First-principles data

Task: estimate the PBEsol result for the Re-Cu-Zn compound Re3CuZn4 (Im-3m, #229) (in the Mn3CuZn4 lattice).
Answer: density of states within about 0.4 eV of the Fermi energy 0.706 states/eV per atom